- distorted, bare (100) slab of cubic TaN, F atom (bonded to C; F-C 1.35 Å; one of 2 alike) of intact adsorbed hexafluorobutadiene, coverage 0.65 per nm²: RPBE ΔSCF on r²SCAN+rVV10 geometries (remark: its lab check passed, but had no case like this; the thin slab distorts; the surface is metastable, as it has a lower form; the slab is probably too thin, so it may be 0.4 eV off; at best metastable, as a reacted form is lower) F 1s binding energy (referenced to the Fermi level, calibrated to one measured line) 687.16 eV
- amorphous In-Ga oxide (In:Ga = 2:1), O atom (neighbours Ga at 1.90 Å (which has 5 O), Ga at 1.99 Å (4 O), In at 2.13 Å (6 O), In at 2.43 Å (6 O); 2.79 Å from the defect) at an O vacancy (charge +2; the missing O was bonded to 1 In and 2 Ga; nearest metals Ga at 2.3 Å, Ga at 2.4 Å, In at 2.4 Å, Ga at 3.1 Å and Ga at 3.1 Å), 1 eV broadening, energy scale calibrated to ZnO's measured peak: r²SCAN with half a core hole (remark: such values missed their lab check; a learned potential made the glass; the structure isn't a minimum in HSE06; includes a lasting rearrangement of the glass) O K-edge absorption threshold (taken at a cross-section of 0.25 Mb) 531.33 eV, absorption-weighted mean photon energy ⟨E⟩ at the O K edge from 528 to 548 eV 539.00 eV, energy position of peak 1 of 4 in the O K-edge X-ray absorption near-edge structure 532.7 eV, E_peak (O K-edge XAS, 2nd of 4 peaks) 534.4 eV, position of the 3rd of 4 oxygen K-edge X-ray absorption peaks 540.8 eV, oxygen K-edge absorption peak energy (4th of 4 peaks) 544.7 eV